{"formula": "wurtzite AlN", "sg": "P63mc", "case": "B on Al's site next to C on N's site, charge -1, Cs symmetry", "xc": "PBEsol at r2SCAN's lattice", "length of the defect's B-C bond [angstrom]": 1.636}